First-principles data

DFT (r2SCAN) gives a Zn atom (bonded to 3 O; 2.12 Å from the defect) at an O vacancy holding one H (charge +1; as H on metal; the missing O was bonded to 4 Zn; nearest metals Zn at 1.7 Å, Zn at 1.9 Å, Zn at 2.1 Å, Zn at 2.4 Å and Zn at 3.4 Å) in amorphous Ga-Zn-O with Ga:Zn = 1:2 (remark: not checked against measurements; a learned potential made the glass; without the cell's charged background, about 0.2 eV higher per unit of positive charge; with the core hole its sign may differ) an initial-state ΔBE(Zn 1s) vs. the Zn mean in the defect-free film of 1.05 eV and an initial-state contribution to the Zn 1s binding energy shift, referenced to the same atom with no defect present of 0.12 eV.
hybrid DFT (HSE06) predicts that a Mn-on-Si substitution in 3C-SiC (space group F4̄3m) (3C polytype, charge -1, spin 2, about Cs symmetry, nucleus: Mn with 4 C at 2.01 to 2.02 Å, part of the defect and with the most spin) (remark: transition-metal guests' couplings missed their lab check; the orbital term is left out, and may be large) has a principal value of A(⁵⁵Mn) with the smallest absolute value of -60.2 MHz, an intermediate-magnitude principal value of the ⁵⁵Mn hyperfine tensor of -74.0 MHz, a largest-magnitude principal value of the ⁵⁵Mn hyperfine tensor of -78.8 MHz and a contact hyperfine coupling of manganese-55 arising from core spin polarization of -230 MHz.
hybrid DFT (HSE06) gives Sb on Mg's site in MgAl2O4 spinel (space group Fd-3m) a shortest Sb–O separation, defect charge +3 of 1.86 angstrom, an off-center displacement of Sb (charge state +3) of 0.00 angstrom, a shortest Sb–O separation, defect charge +2 of 1.97 angstrom, an off-center displacement of Sb (charge state +2) of 0.01 angstrom, a shortest Sb–O separation, defect charge +1 of 2.06 angstrom and an off-center displacement of Sb (charge state +1) of 0.01 angstrom.
RPBE//rev-vdW-DF2 gives the reaction Ta(NH2)(Cp)* → TaCp(NH)* + H* on N-terminated ε-TaN(10-11) (remark: this method puts whole depositions too far uphill) a reaction energy relative to isolated adsorbed species, without coadsorbate interactions of -1.04 eV.
G0W0@ωB97X-D3(BJ)//ωB97X-D3(BJ) gives gaseous Te(iPr) (name: isopropyltellurium) (remark: not checked against measurements; a structure keeps a stray imaginary mode) a binding energy of occupied level 13, counted from the highest, with levels of like energy grouped of 18.5 eV, a binding energy of occupied level 14, counted from the highest, with levels of like energy grouped of 19.9 eV, a binding energy of occupied level 15, counted from the highest, with levels of like energy grouped of 20.2 eV, a binding energy of occupied level 16, counted from the highest, with levels of like energy grouped of 22.7 eV and a binding energy of occupied level 17, counted from the highest, with levels of like energy grouped of 25.3 eV.
RPBE//rev-vdW-DF2 predicts that the reaction MoO2Br2* → MoO2Br* + Br* on Mo(321) precovered with 6.3 Br per nm² (1.11 nm² cell) (remark: the saddle has no imaginary mode on a rigid slab; the layer rearranges into a higher form than its reference, and a lower one may exist) has an E_TS − E(gas-phase reactant) of -0.41 eV.
HSE06 on r²SCAN geometries predicts that an O atom (bonded to 2 Ga and 2 Zn; 2.84 Å from the defect) at an O vacancy holding two H (charge 0; as two H on metals; the missing O was bonded to 2 Ga and 2 Zn; nearest metals Zn at 1.9 Å, Ga at 2.0 Å, Ga at 2.1 Å, Zn at 2.4 Å and Zn at 3.4 Å) in amorphous 1:3:2 indium-gallium-zinc oxide (remark: such values missed their lab check; a learned potential made the glass; the sign means little, as η is near 1) has a ¹⁷O NMR quadrupolar coupling parameter C_Q of -2.37 MHz.
r²SCAN+rVV10 gives Mg_6 cluster adsorbed on Ag(111) (without surface reaction) (remark: this method missed its lab check) an energy difference between heaped or upright and flat-lying structures (former minus latter) of 0.21 eV.
DD-PBE0 on HSE06 geometries predicts that Hg on Ga's site in wurtzite GaN (space group P63mc) (charge 0, spin 1/2, about Cs symmetry) has a total net spin on gallium atoms of -0.01 electrons, a total net spin on mercury atoms of 0.08 electrons and a total net spin on nitrogen atoms of 0.93 electrons.
HSE06 on r²SCAN geometries gives an extra Pb atom in organosilicate glass (SiCOH) with CH2 as a quarter of its bridges (charge +1, Fermi level at mid-gap, mean over cells' lowest sites) (remark: not checked against measurements; the glass is a bond-switching model) a dissolution energy with respect to a free Pb atom of -0.53 eV.
ωB97M-V/SMD//B3LYP-D4 predicts that water-induced Si–O bond scission in aqueous SiF₃-OSiH₃ (a molecular model of SiO₂) (in neat water with 2 additional explicit waters, associative route) (remark: this method missed its lab check) has a relative Gibbs energy of TS4 (Si-O bond breaking, 25 °C, separated reactants set to zero) of 31.9 kJ mol⁻¹ and a Gibbs free energy of the product complex relative to the separated reactants at 25 °C of 27.5 kJ mol⁻¹.
hybrid DFT (HSE06) gives a N-on-S substitution in zincblende ZnS (spin magnetic moments of 0 and 1 μB in charge states +1 and 0, respectively) (remark: it has rearranged away from the named sites; the carrier changes its orbital on the way; one vibration describes it poorly; such barriers missed their lab check, and real ones can be far lower) a hole capture barrier E_b (classical, CCD, initial charge state q = 0) of 1.04 eV.
ωB97M-V/SMD//B3LYP-D4 gives bond-breaking attack by aqueous HF, with H₃O⁺ present, on the Ga–O bond of the Ga-silicate model cluster Ga(OH)₂(H₂O)–OSi(OH)₃ (3 extra explicit H2O, [preassociated etchant] = 1 M, via initial coordination of the entering group to the metal) (remark: this method missed its lab check; includes the metal's uptake of water; the metal may hold too few waters; forms with a further bridge, which can be much lower, were left out) a Gibbs free energy of the product complex relative to the separated reactants at 25 °C of -44.9 kJ mol⁻¹.
HISS gives C on O's site in wurtzite ZnO (space group P63mc) (net spin 0 μB at charge +6 and 1 μB at charge +5, in a metastable form at charge +6) (remark: one charge is never the lowest (negative U); an unsure charge correction; one vibration describes it poorly; from an extrapolated curve; such barriers missed their lab check, and real ones can be far lower) a non-radiative electron-capture barrier by Marcus theory, starting from charge state +6 of 0.04 eV and a non-radiative hole-capture barrier by Marcus theory, starting from charge state +5 of 0.00 eV.
r²SCAN on r²SCAN+rVV10 geometries gives the reaction Na-O + NH3 → Na-NH2 + H-O of one molecule with one Na-O bond in amorphous Na2Si2O5 (at one 2.24 Å bond picked as typical, with the attacked Na bonded to 5 O, and the leaving O to 1 Si and 3 Na at angles of 86°, 116° and 120° to the bond) (remark: barely checked against measurements; a learned potential made the glass; other bonds change too; probably about 0.2 eV too low, to judge by coupled cluster on molecules; the search is unsure in glasses with a metal; the attacked bond doesn't fully break; a higher saddle may lie on the way) an E_TS − E(lowest state of the molecule beside the bond) of 1.60 eV.
optB88-vdW//rev-vdW-DF2 gives the reaction Zr(cyclo[C(CH2)CHCHCHCH])(CH3O)(MeCp)(CH3)* → Zr(CH3O)(MeCp)(CH3)* + cyclo[C(CH2)CHCHCHCH]* on Al-terminated D023-ZrAl3(110) (remark: the same calculation in rev-vdW-DF2 missed its lab check; the saddle is mainly another motion than the bond's breaking) an activation energy from the adsorbed reactant of 1.27 eV.
ωB97X-D3(BJ) predicts that gaseous SbCl3(NHMe2) (name: trichloro(dimethylamine)antimony) has a Hirshfeld charge on Sb of 0.45 e, a minimum Hirshfeld charge on a single Cl atom of -0.25 e, a maximum Cl partial atomic charge (Hirshfeld) of -0.18 e and a Hirshfeld charge q(HNMe₂) of 0.18 e.
HSE06-D3(BJ)//r²SCAN+rVV10 predicts that the etch reaction HfF4(s) + 2 Htfac(g) → HfF2(tfac)2(g) + 2 HF(g) (tfac = trifluoroacetylacetonate) of solid HfF₄ (space group C2/c) (remark: only r2SCAN+rVV10 has a lab check's verdict) has an overall reaction energy, normalized per atom removed of 1.90 eV.
r²SCAN+rVV10 gives the reaction Ca-O + H2 → Ca-H + H-O of one molecule with one Ca-O bond in a-CaMgSi₂O₆ (at one 2.47 Å bond picked as typical, with the attacked Ca bonded to 5 O, and the leaving O to 1 Si, 2 Mg and 1 Ca at angles of 92°, 97° and 117° to the bond, before the molecule comes) (remark: a learned potential made the glass) a net Bader charge of the calcium atom under attack of 1.63 e and a Bader charge of the leaving oxygen of -1.63 e.
hybrid DFT (HSE06) predicts that a single oxygen vacancy near the interface between (100)-oriented orthorhombic HfO₂ and the amorphous Al₂O₃ beneath it (distance from interface 2 into o-HfO₂: 0.1 Å, site bonded to 1 aluminum and 2 hafnium atoms) (remark: one site in one model; a metastable level; this method missed its lab check) has a CTL (+2/+1) relative to the o-HfO₂ VBM of 4.63 eV, a (+2/+1) transition level below the conduction band minimum of orthorhombic HfO₂ of 1.41 eV, a +2/+1 CTL referenced to the VBM of amorphous Al₂O₃ of 4.13 eV, a (+2/+1) charge transition level below the CBM of amorphous Al₂O₃ of 1.31 eV, a CTL (+1/0) relative to the o-HfO₂ VBM of 3.89 eV and a (+1/0) transition level below the conduction band minimum of orthorhombic HfO₂ of 2.14 eV.
r²SCAN ΔSCF on r²SCAN+rVV10 geometries predicts that a surface Al atom (bonded to F and 3 N; 1.8 Å below the adsorbate-free surface's top heavy atom) beside reacted ZnEt2 (split into C2H5Zn (on F) and C2H5 (on Al)) on AlN(0001) with 75% F coverage relative to the top-layer Al sites (surface coverage 1.00 nm⁻²) (remark: its lab check passed, but had no case like this; the slab has an unscreened polarization field; the slab's own field lowers the top's lines by roughly 0.55 eV against the substrate's; other products may be lower) has an Al 2p3/2 core-level shift with respect to the substrate line of -0.03 eV and an initial-state part of BE(Al 2p3/2) − BE(substrate Al 2p3/2) of -0.34 eV.
TASK on r²SCAN geometries gives MgZnO₂ (Pmc21) with 12.5% of the Zn sites occupied by Nb (2.6×10²¹ cm⁻³) (ordered alloy host, neutral dopants in a periodic supercell, lattice fixed at undoped r2SCAN values, C_s site, without spin-orbit coupling) (remark: not checked against measurements; the host is distorted throughout the cell; another form is close in energy, and other methods may prefer it) a computed average energy above E_v of the dopant-induced gap band in the minority-spin channel of 2.98 eV, a computed minority-spin in-gap impurity band minimum (energy above the VBM) of 2.55 eV, a computed energy above E_v of the top of the minority-spin impurity band in the band gap of 3.14 eV, a minority-spin in-gap impurity band filling of 100 %, a dopant (Nb) contribution to the spin-minority defect band in the gap of 3 % and a fraction of the minority-spin in-gap impurity band localized on the nearest neighbors of Nb of 2 %.
hybrid DFT (HSE06) gives a N–Y defect pair (N(O)–Y(Hf)) in hafnon (HfSiO₄) (charge 0, spin 1, about Cs symmetry, nucleus: Hf with 7 O at 2.04 to 2.30 Å and 1 N at 2.23 Å, 2.23 Å from the atom with the most spin) (remark: the isotropic part lacks core polarization) a ¹⁷⁷Hf Fermi contact hyperfine interaction of -15.9 MHz and a ¹⁷⁷Hf anisotropic hyperfine parameter b (A∥ = a + 2b) of -0.71 MHz.
DFT-LDA predicts that a (001)-oriented anatase TiO₂/HfO₂ superlattice (alternating layers 2 and 1 cation planes thick, no external stress, C2/c structure, ideal anatase setting with a ≤ b) (remark: not checked against measurements) has a cell parameter a of 3.826 angstrom, a b lattice parameter of 3.826 angstrom, a cell length c of 9.785 angstrom, a formula-unit volume of 35.80 Å3 and a largest departure of a unit-cell angle from 90° of 0.2 deg.